Simulation summary

Q: What does PBE give for Ni$_{3}$Si (Pm$\bar{3}$m)?
A: The average Fermi velocity is 1.625 10⁵ m/s.

Q: What does PBEsol give for Sn (Pm$\bar{3}$m)?
A: The average Fermi velocity is 13.34 10⁵ m/s.